Calculated properties

orthorhombic NaZnAl (space group #74) | the learned potential PET-MAD | ΔE from this crystal to the lowest-energy alternative found by structure search: -31 meV atom⁻¹
tetragonal ZnAl₂SnN₄ (space group #82) | r2SCANh | theoretical minimum direct band gap: 2.97 eV | volumetric mass density: 5.20 g cm⁻³ | energy above the convex hull of competing phases: 15 meV atom⁻¹